DFT results

O vacancy near the interface of nitrided SiO2 on 4H-SiC(11-20), distance to interface 1 = 2.6 Å, in a-SiO$_2$, Si coordination number 2; DFT (r2SCAN) (remark: one site in one model; one charge is only metastable; its rebonding leaves an atom further out short of a bond; not converged with the cell's size; the same calculation in HSE06 missed its lab check); (+2/0) charge transition level above the VBM of 4H-SiC -0.60 eV